Relaxed structures from a DFT study of interstitial O near the interface of SiO2 on Si3N4

They can include metastable forms and reference structures, such as a clean host or a free molecule. Learned potentials proposed many of the starting structures, and made any amorphous part.

A periodic cell (H22N162O151Si194, charge -2), relaxed in HSE06:
529
Lattice="11.3 11.3 0 -11.3 11.3 0 0.0291 0.0511 25.4063" pbc="T T T"
O 8.416 9.105 0.03
O -4.998 10.142 0.128
Si -4.454 8.621 0.226
O 6.233 10.114 0.158
N 1.775 6.492 0.342
Si 6.92 8.629 0.283
Si -8.071 9.747 0.308
Si 3.216 9.722 0.321
O 10.59 10.663 0.307
O -2.284 5.883 0.363
N -0.601 7.893 0.436
O -0.992 10.638 0.413
Si -1.556 14.393 0.353
N 1.763 17.796 0.351
N -0.596 19.24 0.444
O -2.649 17.67 0.473
Si -1.663 2.255 0.701
O 5.04 5.923 0.775
N -7.108 8.379 0.814
N 4.169 8.355 0.845
O 4.97 17.223 0.788
O -0.22 2.965 0.95
N 1.657 9.289 0.859
N 1.692 20.587 0.88
Si 1.17 2.066 1.074
N 3.765 11.146 1.097
N -7.504 11.163 1.076
Si 1.039 13.341 1.071
O -0.107 14.477 1.114
Si -5.104 16.116 1.066
Si 6.084 16.095 1.088
N -3 3.094 1.292
Si 3.518 3.87 1.328
Si 5.492 10.909 1.3
Si -5.753 10.956 1.273
Si 3.406 15.086 1.316
Si -1.29 6.627 1.405
N -2.85 14.251 1.427
Si -1.407 18.028 1.425
N 6.26 12.339 1.627
N -5.007 12.39 1.557
O 2.52 13.761 1.618
O 2.569 2.591 1.689
N -6.182 14.844 1.707
N 5.038 14.811 1.724
N -4.677 7.961 1.816
N 9.268 12.176 1.832
N 6.624 7.978 1.869
Si 10.651 11.158 1.88
N -0.088 5.529 2.006
Si 1.537 6.156 1.967
Si -0.879 11.105 2.009
N -0.187 16.918 2.023
Si 1.458 17.443 1.959
Si -3.434 12.768 2.145
Si 7.77 12.898 2.077
N 0.695 0.921 2.226
N 0.482 12.237 2.24
N 2.735 4.996 2.34
N 2.634 16.234 2.312
N -4.213 5.279 2.426
Si -6.257 8.448 2.367
Si 5.033 8.43 2.393
N -2.367 11.605 2.495
N -4.168 16.554 2.47
Si 1.295 9.206 2.562
Si 1.319 20.509 2.572
Si -5.734 13.474 2.68
Si 5.501 13.464 2.72
Si -3.274 3.899 2.793
N -6.078 10.082 2.785
N 5.186 10.072 2.824
Si -3.266 15.135 2.839
Si -3.917 6.922 2.938
N -2.164 7.089 2.893
N -0.292 9.734 2.875
Si -7.524 11.046 2.866
Si 3.738 11.035 2.886
N -0.298 21.103 2.852
H -1.002 9.035 3.043
Si -3.899 18.208 2.971
N -2.167 18.485 2.985
H -1.017 20.397 2.971
N 1.499 7.554 3.075
N 1.487 18.861 3.08
N -4.234 13.825 3.439
N 7.064 13.857 3.407
Si -0.355 15.952 3.44
Si -0.319 4.635 3.451
H 3.619 6.906 3.478
N -8.899 10.203 3.506
N 2.362 10.213 3.501
H 3.555 18.316 3.475
N -6.983 12.59 3.605
N 4.287 12.581 3.635
N 0.879 3.445 3.742
N -1.813 3.861 3.73
N -6.894 7.514 3.679
N 4.396 7.503 3.71
Si 0.722 1.714 3.834
Si 2.39 4.254 3.838
H -1.622 12.484 3.811
Si 0.612 13.043 3.842
N 0.848 14.768 3.776
N -1.819 15.199 3.767
Si 2.346 15.561 3.851
H -1.559 1.889 4.097
N -0.824 1.302 4.458
Si -1.655 6.723 4.527
N -0.897 12.678 4.537
N -0.145 6.012 4.642
N -4.485 7.372 4.57
N 6.816 7.356 4.61
Si -1.652 18.022 4.581
N 2.404 5.67 4.74
Si 1.343 6.93 4.713
N 2.432 16.998 4.72
N -0.135 17.321 4.67
Si 1.336 18.232 4.719
N -9.328 12.456 4.906
N 1.911 12.468 4.894
N 3.43 3.534 4.992
N 3.409 14.838 4.989
N -2.866 5.557 5.118
Si -6.068 7.209 5.144
Si -9.397 10.732 5.087
Si 1.858 10.741 5.081
Si -7.751 13.17 5.077
Si 3.48 13.174 5.091
Si 5.236 7.206 5.17
H -3.878 13.758 5.189
H 7.411 13.769 5.194
N -2.843 16.852 5.197
Si -2.272 4.024 5.446
Si -2.253 15.293 5.459
N 0.313 10.4 5.694
N 0.333 21.726 5.672
N -2.049 7.784 5.842
Si -1.024 11.624 5.797
Si 10.286 11.615 5.777
Si -3.526 6.852 5.912
Si 3.303 16.297 5.946
N -2.05 19.083 5.896
Si 3.301 4.988 5.96
N 4.851 5.673 6.044
N -3.263 14.023 5.976
N 8.058 14.015 5.954
N 4.864 16.968 6.014
Si -3.525 18.142 5.955
N 1.851 7.699 6.213
N -8.232 10.151 6.243
N 3.052 10.154 6.222
N 1.858 19.008 6.214
N -2.38 10.685 6.291
N 8.92 10.691 6.279
H -0.395 16.226 6.341
H -0.448 4.991 6.352
H -5.746 10.667 6.431
H 5.539 10.685 6.414
N -6.243 8.273 6.549
N -1.123 4.295 6.644
N 5.049 8.288 6.561
N -1.082 15.545 6.643
N -7.117 12.839 6.677
N 4.152 12.842 6.675
Si -7.949 8.529 6.792
Si 3.34 8.536 6.787
Si -2.014 9.088 6.891
Si -2.021 20.393 6.91
Si -7.02 11.138 6.965
Si 4.259 11.138 6.952
N -0.572 0.855 7.32
N -0.572 12.144 7.343
N 2.274 5.169 7.377
N -4.304 6.556 7.391
Si 0.347 10.631 7.387
N 2.276 16.472 7.365
Si -5.521 16.578 7.448
Si 5.787 16.575 7.42
N -4.321 17.868 7.43
Si 0.356 21.945 7.375
Si 7.462 13.796 7.542
Si -3.838 13.797 7.551
N 6.057 14.846 7.643
Si 1.829 6.793 7.735
N -3.616 9.162 7.74
Si -3.328 10.896 7.745
Si 7.97 10.908 7.74
N -5.245 14.852 7.679
Si 1.83 18.097 7.732
Si -4.98 8.136 7.838
N 7.673 9.182 7.751
Si 6.307 8.15 7.851
N -4.51 12.172 7.928
N 6.787 12.178 7.909
N -0.551 9.277 7.964
N -0.546 20.601 7.96
N -9.672 11.514 8.146
N 1.629 11.497 8.15
Si -6.625 13.846 8.083
Si 4.668 13.847 8.069
Si -1.048 3.796 8.236
Si -1.04 15.082 8.239
N 0.583 3.159 8.28
N 3.156 7.7 8.324
N 0.595 14.446 8.304
N 3.164 18.994 8.325
Si 0.528 1.496 8.411
Si 0.535 12.784 8.422
N -2.379 2.721 8.504
N -2.377 14.017 8.52
Si 1.957 4.064 8.63
Si 1.959 15.368 8.624
N -7.089 10.848 8.697
N 4.21 10.843 8.686
N 4.902 16.843 8.841
N 4.883 5.545 8.865
N 0.589 6.948 8.948
N -8.04 14.381 8.88
N 3.27 14.396 8.878
N 0.588 18.259 8.94
N -2.431 11.157 9.189
N 8.863 11.176 9.185
Si -5.641 11.672 9.233
Si 5.654 11.671 9.219
Si 0.24 8.6 9.302
Si 0.243 19.911 9.294
Si 4.285 7.025 9.438
Si -8.706 10.973 9.428
Si 2.596 10.963 9.43
Si 4.297 18.315 9.428
N -5.684 8.144 9.455
N 5.6 8.159 9.468
N -1.077 4.857 9.586
Si -1.893 12.752 9.578
Si 9.404 12.766 9.579
N -1.073 16.16 9.579
H -6.038 16.294 9.625
H 5.272 16.28 9.597
N -6.212 13.156 9.713
N 5.09 13.158 9.695
N 1.695 9.543 9.872
N 1.695 20.852 9.864
N -0.217 1.267 9.972
N -0.214 12.55 9.978
H -1.939 4.866 10.109
H -1.931 16.154 10.107
N 1.709 4.824 10.17
Si 0.25 5.737 10.201
N 1.712 16.14 10.158
Si 0.248 17.045 10.191
N -4.841 10.648 10.301
N 6.454 10.661 10.3
Si -7.739 13.595 10.411
Si 3.564 13.596 10.402
Si -3.254 11.175 10.673
Si 8.039 11.191 10.671
N -8.895 12.294 10.671
N 2.412 12.29 10.667
Si -5.43 9.133 10.83
Si 5.859 9.148 10.84
N -0.389 8.675 10.899
N -0.389 19.985 10.89
N 3.857 6.497 11.036
H -2.495 7.033 11.046
N -2.86 12.867 10.983
N 8.441 12.884 10.982
N 3.87 17.788 11.024
H -2.497 18.347 11.034
Si 2.93 5.021 11.349
Si 2.93 16.322 11.339
Si 0.654 0.856 11.365
Si 0.656 12.145 11.367
Si 1.18 9.204 11.466
Si 1.18 20.511 11.458
N -7.626 14.775 11.71
N 3.678 14.779 11.698
N -0.127 6.244 11.842
Si -1.319 7.532 11.771
N -0.129 17.555 11.833
Si -1.321 18.842 11.762
O -4.253 8.73 11.913
O 7.043 8.746 11.916
N -6.825 9.163 11.902
N 4.468 9.172 11.92
N -2.593 10.741 12.225
N 8.699 10.758 12.223
Si -7.528 7.628 12.305
Si 3.766 7.634 12.319
N -10.348 10.673 12.272
N 0.96 10.667 12.278
N 2.041 8.01 12.41
N 2.047 19.313 12.392
Si -2.213 12.45 12.486
Si 9.087 12.466 12.486
N -0.51 1.586 12.597
N -0.513 12.871 12.589
O 2.239 5.413 12.782
O 2.239 16.719 12.771
Si 1.157 6.609 12.935
O -5.684 16.035 12.931
O 5.631 16.031 12.919
Si 1.158 17.917 12.922
Si -3.858 9.921 12.991
Si 7.437 9.936 12.992
N -5.204 11.048 13.029
N 6.086 11.055 13.034
Si -6.759 14.828 13.245
Si 4.547 14.831 13.23
N -1.683 8.157 13.324
Si -6.683 10.23 13.298
Si 4.611 10.236 13.32
N -1.688 19.47 13.314
H -1.121 8.978 13.518
O -8.024 11.12 13.507
O 3.262 11.113 13.542
H -1.122 20.288 13.51
O -5.869 13.537 13.579
O 5.427 13.536 13.566
N -6.632 7.036 13.739
O -3.243 12.911 13.682
O 8.051 12.927 13.675
N 4.668 7.048 13.75
Si -9.585 10.744 13.787
Si 1.699 10.731 13.805
Si -5.278 5.95 13.908
O -3.831 6.739 13.895
Si 6.517 12.438 13.949
Si -5.28 17.259 13.91
O -3.836 18.054 13.89
Si -4.781 12.429 13.951
Si 0.127 1.878 14.132
Si 0.14 13.175 14.109
O 1.269 14.317 14.1
O 1.2 3.075 14.193
O 0.842 6.873 14.516
Si -2.879 7.931 14.524
O 0.839 18.191 14.5
Si -2.884 19.247 14.516
O 3.614 3.719 14.609
N -3.729 9.426 14.642
N 7.571 9.445 14.643
O 0.897 11.838 14.63
O -10.361 11.864 14.617
O 3.633 15.027 14.599
O 1.514 9.412 14.688
O 1.537 20.726 14.672
N -6.453 9.525 14.873
N 4.856 9.535 14.899
O -1.025 2.165 15.205
Si -6.775 7.898 15.228
Si 4.53 7.906 15.244
O -0.979 13.562 15.182
O -5.095 5.143 15.314
O -5.088 16.457 15.315
Si 2.259 3.281 15.416
Si 2.265 14.565 15.366
Si 1.542 19.32 15.447
Si 1.54 8.007 15.463
O -4.913 11.812 15.46
O 6.392 11.831 15.463
Si -5.023 10.173 15.609
Si 6.287 10.192 15.627
O 3.061 7.613 15.82
O 3.057 18.91 15.813
O -2.176 7.746 15.965
O -2.187 19.077 15.959
O -8.869 13.169 16.246
O 2.416 13.166 16.227
O -5.662 7.375 16.313
O 5.633 7.378 16.336
O 1.513 15.659 16.343
O 1.551 4.359 16.45
Si -4.963 5.948 16.706
Si -4.955 17.252 16.713
Si -1.039 1.988 16.804
O -0.786 5.763 16.81
Si -1.036 13.324 16.773
O -0.816 17.081 16.773
O 0.852 8.214 16.899
O 0.837 19.542 16.872
O -2.554 12.915 17.053
Si -1.984 6.759 17.231
O -5.184 9.92 17.21
O 6.148 9.967 17.237
O 0.075 12.255 17.235
O 8.759 12.874 17.152
Si -1.99 18.092 17.224
O 0.101 0.956 17.273
O -3.467 6.08 17.321
Si 0.234 15.982 17.328
O -3.464 17.402 17.325
Si 0.238 4.658 17.401
Si -9.591 12.194 17.381
Si 1.681 12.185 17.355
O -0.682 3.354 17.547
O -9.32 10.573 17.487
O 1.96 10.564 17.483
O -0.666 14.67 17.553
O -5.781 16.378 17.745
O 5.477 16.414 17.747
Si 1.259 9.223 18.12
Si 1.231 20.547 18.099
O -6.571 14.074 18.413
O 4.667 14.084 18.417
Si -3.303 13.027 18.472
Si 7.975 13.098 18.538
Si -5.47 10.738 18.587
Si 5.838 10.778 18.616
O -4.466 11.964 18.586
O -3.975 14.496 18.63
O 7.266 14.553 18.597
O -1.616 18.806 18.642
O -1.591 7.443 18.656
O 6.842 12.007 18.675
O -9.008 12.872 18.733
O 2.251 12.858 18.712
O -0.197 20.987 18.728
O -0.164 9.628 18.783
O -6.912 11.445 18.781
O 4.382 11.464 18.774
Si -5.44 15.184 18.768
Si 5.787 15.202 18.756
O 0.703 16.482 18.766
O 0.623 5.095 18.891
O 2.185 8.389 19.187
Si -7.446 12.932 19.155
Si 3.802 12.931 19.158
O 2.116 19.703 19.184
O -2.188 12.564 19.53
Si -1.314 20.139 19.547
Si -1.292 8.766 19.571
O -2.734 9.456 19.747
O 9.06 12.809 19.686
O 8.566 9.566 19.763
O -5.252 9.79 19.882
O 6.051 9.855 19.929
O -5.486 15.928 20.186
O 5.708 15.904 20.195
O 3.806 17.833 20.235
O 3.948 6.584 20.265
Si 0.715 16.291 20.375
Si 0.793 4.977 20.495
Si 2.596 7.469 20.489
Si 2.484 18.761 20.479
O 1.828 15.143 20.614
O 1.903 3.825 20.714
O -7.357 13.393 20.696
O 3.843 13.376 20.707
Si -3.925 9.758 20.817
O 1.39 6.442 20.897
Si 7.385 9.851 20.858
O 1.265 17.751 20.874
O -0.711 15.832 21.004
Si 4.952 5.616 21.134
O -0.702 8.67 21.091
Si -2.29 12.179 21.104
Si 4.788 16.868 21.114
O -0.691 20.058 21.052
Si 8.997 12.304 21.222
O -0.594 4.563 21.286
O -3.603 11.241 21.412
Si 3.184 3.256 21.524
O -1.024 11.283 21.536
O 7.691 11.347 21.468
Si 3.023 14.526 21.503
O 10.266 11.376 21.569
O 2.926 8.457 21.733
O 2.854 19.741 21.722
O -2.343 13.626 21.755
O -2.294 2.424 22.003
O 4.066 4.538 21.968
O -5.551 6.477 22.01
O 5.934 6.492 22.04
O -4.068 8.643 21.976
O 7.263 8.748 22.016
O 3.937 15.786 21.974
Si -0.438 9.912 22.146
Si -0.453 21.274 22.134
Si -1.496 14.95 22.195
O 1.142 10.227 22.335
O -10.172 10.272 22.351
Si -1.227 3.571 22.456
O -8.615 13.788 22.826
O 2.403 13.768 22.756
Si -4.528 7.364 22.885
Si 6.913 7.432 22.941
O -2.611 15.784 22.947
O 0.014 2.713 23.004
Si -9.119 9.209 22.97
Si 2.209 9.193 22.972
O -0.254 14.242 22.973
O -3.245 6.454 23.281
O -3.04 18.039 23.441
O -1.125 9.506 23.539
O -1.172 20.827 23.498
Si 1.187 14.33 23.649
Si 1.435 2.983 23.69
O -1.975 4.332 23.677
O 1.478 4.661 23.722
O 1.412 15.987 23.72
O 1.279 8.138 23.783
O 1.252 19.475 23.801
O 3.696 6.578 24.024
O 3.64 17.85 24.016
O -8.08 9.83 24.056
O 3.226 9.823 24.072
Si -2.981 5.347 24.448
N -5.229 7.778 24.384
N 6.137 7.822 24.42
Si -2.834 16.679 24.428
Si 2.552 5.544 24.586
Si 2.496 16.816 24.592
H -1.753 1.834 24.731
O 1.52 1.937 24.921
H -1.572 13.249 24.905
O 1.251 13.256 24.872
O -4.391 4.753 25.037
O -1.509 15.851 25.006
Si -6.628 7.167 25.14
Si -1.388 9.305 25.125
O -4.273 16.039 25.05
Si -1.325 20.652 25.098
O 3.34 4.264 25.188
Si 4.741 7.187 25.153
O 3.301 15.539 25.183
O -2.893 8.805 25.255
Si 1.052 8.01 25.378
Si 1.053 19.32 25.395
